First-principles data

With r²SCAN, we obtain for Mg2Ta2O7 in P-1 an average self-force constant of Mg of 186 N/m, an average self-force constant of Ta of 574 N/m and an average self-force constant of O of 249 N/m.